Simulation summary

[transition-state theory on optB88-vdW//r2SCAN+rVV10] a-Al2O3 slab with 7.2 surface OH per nm², reaction C4H11Si* + H* → C4H10 + H2Si* at a full inhibitor layer of butylsilane (bound by SiH3(nBu) + H* → SiC4H11* + H2; 2.7 per nm²), simulation cell cross-section 1.11 nm² (remark: r2SCAN+rVV10 missed its lab check on layers' densities and losses; one patch of a glass that a learned potential made; the slab has a lower form; with estimated vibrations): log10 of the forward rate constant in s⁻¹ at 250 °C = -2.8
[transition-state theory on rev-vdW-DF2//r2SCAN+rVV10] bare copper(111), reaction C2H5S* → C2H5* + S* at a full inhibitor layer of ethanethiol (bound by EtSH → C2H5S* + ½ H2; 6.1 per nm²), simulation cell cross-section 1.48 nm² (remark: r2SCAN+rVV10 missed its lab check on layers' densities and losses; a higher saddle may lie on the way; a surface atom is also pulled from its site): log10 of the forward rate constant in s⁻¹ at 250 °C = 2.6
[transition-state theory on ωB97M-V//r2SCAN+rVV10] a-HfO2 slab with 6.7 surface OH per nm², reaction C4H9S* → C4H8 + S* + H* at a full inhibitor layer of butanethiol (bound by BuSH + OH* → C4H9S* + H2O; 3.3 per nm²), simulation cell cross-section 1.19 nm² (remark: r2SCAN+rVV10 missed its lab check on layers' densities and losses; one patch of a glass that a learned potential made; with estimated vibrations): log10 of the forward rate constant in s⁻¹ at 250 °C = -9.7
[transition-state theory on rev-vdW-DF2//r2SCAN+rVV10] bare tungsten(110), reaction CH3SO3* → CH3* + SO2* + O* at a full inhibitor layer of methanesulfonic acid (bound by MeSO3H → CH3SO3* + ½ H2; 6.1 per nm²), simulation cell cross-section 1.48 nm² (remark: r2SCAN+rVV10 missed its lab check on layers' densities and losses; other bonds change too; with estimated vibrations): log10 of the forward rate constant in s⁻¹ at 250 °C = 1.8